DFT results

ScNiAl (P31m), neutral scandium vacancy, 27-atom cell, chemical potentials of the pure elements
functional: r²SCAN
defect formation enthalpy ΔH_f: 3.35 eV

In3Al4As5Sb2 (Cm), neutral aluminum antisite on the antimony site (next to 3 Al and 1 In), 42-atom cell, chemical potentials of the pure elements
functional: LDA
remark: doubtful: it includes the strain energy of another functional's geometry
defect formation enthalpy ΔH_f: 2.29 eV

Mg2Zn2STe3 (Pm), neutral tellurium vacancy (site 2 of 3), 32-atom cell, chemical potentials of the pure elements
functional: r²SCAN
defect formation enthalpy ΔH_f: 3.41 eV

TiSn2PtSe8 (P1), neutral selenium vacancy (site 7 of 8), 24-atom cell, chemical potentials of the pure elements
functional: r2SCAN+rVV10
defect formation enthalpy ΔH_f: 2.08 eV

KNa2PO3S (Cm), neutral sodium antisite on the potassium site, 32-atom cell, chemical potentials of the pure elements
functional: PBEsol
defect formation enthalpy ΔH_f: 0.46 eV

Y2Au4Zn5 (Fmmm), neutral gold antisite on the zinc site (site 3 of 3), 33-atom cell, chemical potentials of the pure elements
functional: r2SCAN+SOC
remark: doubtful: it includes the strain energy of another functional's geometry
defect formation enthalpy ΔH_f: 0.25 eV

ScAgZn2 (F-43m), neutral scandium vacancy, 32-atom cell, chemical potentials of the pure elements
functional: r2SCAN+SOC
remark: doubtful: it includes the strain energy of another functional's geometry
defect formation enthalpy ΔH_f: 0.82 eV

Ca5GaGe2 (I4/mcm), neutral Ga vacancy, 32-atom cell, from the pure elements
functional: SCAN
remark: doubtful: it includes the strain energy of another functional's geometry
defect formation enthalpy ΔH_f: 1.11 eV